Simulation summary

crystal; symmetry; case; theory; remark; result
β-Si3N4; P63/m; N on Si's site, net spin 0 μB at charge -3 and 1 μB at charge -4, in a metastable form at charge -3; HISS; "a lower electronic state was found; one charge is never the lowest (negative U); the same atoms are lower as another defect; an unsure charge correction; from an extrapolated curve; such values missed their lab check"; ΔE_rel at q = -4, initial geometry q = -3 4.23 eV
monoclinic HfO2; P21/c; Ti on Hf's site, net spin 1 μB at charge -1 and 2 μB at charge -2; r2SCAN; "from an extrapolated curve; such values missed their lab check"; "ΔE_rel at q = -2, initial geometry q = -1 0.60 eV; electron–phonon coupling strength (Huang–Rhys factor) in charge state -2, from the geometry of charge state -1 11"
α-quartz silicon dioxide; -; Os_Si defect, net spin 3 μB at charge -1 and 2 μB at charge -2, in a metastable form at charge -2; HSE06; such values missed their lab check; "ΔE_rel at q = -1, initial geometry q = -2 1.25 eV; electron–phonon coupling strength (Huang–Rhys factor) in charge state -1, from the geometry of charge state -2 39; energy of the effective phonon mode at charge -1, 1D configuration coordinate for the -1/-2 transition 25 meV; ΔE_rel at q = -2, initial geometry q = -1 1.07 eV; electron–phonon coupling strength (Huang–Rhys factor) in charge state -2, from the geometry of charge state -1 33; energy of the effective phonon mode at charge -2, 1D configuration coordinate for the -1/-2 transition 25 meV"
IGZO (InGaZnO4); P2/m; V_Zn defect, with its cations ordered, net spin 0 μB at charge 0 and 1 μB at charge -1, in a metastable form at charge 0; HSE06; "one charge is never the lowest (negative U); may be a broken-symmetry spin state; from an extrapolated curve; such values missed their lab check"; "ΔE_rel at q = 0, initial geometry q = -1 0.88 eV; electron–phonon coupling strength (Huang–Rhys factor) in charge state 0, from the geometry of charge state -1 29"
wurtzite gallium(III) nitride; P6_3mc; Os_Ga defect, net spin 0 μB at charge +1 and 1 μB at charge 0; r2SCAN; "one charge would lose its carrier to a band; from an extrapolated curve; such values missed their lab check"; "ΔE_rel at q = 0, initial geometry q = +1 0.49 eV; electron–phonon coupling strength (Huang–Rhys factor) in charge state 0, from the geometry of charge state +1 19"
diamond cubic silicon; Fd-3m; Au_i defect, net spin 0 μB at charge +1 and 1 μB at charge 0; DD-r2SCAN; "one charge is never the lowest (negative U); from an extrapolated curve; such values missed their lab check"; ΔE_rel at q = 0, initial geometry q = +1 0.14 eV
zinc-blende SiGe; -; V_Si defect, an ordered alloy, net spin 1 μB at charge +1 and 0 μB at charge 0; HSE06; "the spin is unsure; a lower electronic state was found; from an extrapolated curve; such values missed their lab check"; "ΔE_rel at q = +1, initial geometry q = 0 0.19 eV; electron–phonon coupling strength (Huang–Rhys factor) in charge state +1, from the geometry of charge state 0 28"
w-aluminum nitride; -; C_i defect, net spin 0 μB at charge +4 and 1 μB at charge +3; HISS; "one charge is never the lowest (negative U); the same atoms are lower as another defect; an unsure charge correction; such values missed their lab check"; "ΔE_rel at q = +4, initial geometry q = +3 1.59 eV; electron–phonon coupling strength (Huang–Rhys factor) in charge state +4, from the geometry of charge state +3 21; energy of the effective phonon mode at charge +4, 1D configuration coordinate for the +4/+3 transition 73 meV; ΔE_rel at q = +3, initial geometry q = +4 1.36 eV; electron–phonon coupling strength (Huang–Rhys factor) in charge state +3, from the geometry of charge state +4 19; energy of the effective phonon mode at charge +3, 1D configuration coordinate for the +4/+3 transition 68 meV"
4H-silicon carbide; P6_3mc; Au_i defect, net spin 1 μB at charge +2 and 0 μB at charge +1, in a metastable form at charge +1; HISS; such values missed their lab check; "ΔE_rel at q = +2, initial geometry q = +1 0.34 eV; electron–phonon coupling strength (Huang–Rhys factor) in charge state +2, from the geometry of charge state +1 8.3; energy of the effective phonon mode at charge +2, 1D configuration coordinate for the +2/+1 transition 34 meV; ΔE_rel at q = +1, initial geometry q = +2 0.35 eV; electron–phonon coupling strength (Huang–Rhys factor) in charge state +1, from the geometry of charge state +2 8.3; energy of the effective phonon mode at charge +1, 1D configuration coordinate for the +2/+1 transition 34 meV"
alpha-aluminum oxide; -; Ca_Al defect, net spin 1 μB at charge 0 and 0 μB at charge -1; r2SCAN; "from an extrapolated curve; such values missed their lab check"; "ΔE_rel at q = 0, initial geometry q = -1 0.53 eV; electron–phonon coupling strength (Huang–Rhys factor) in charge state 0, from the geometry of charge state -1 7.2"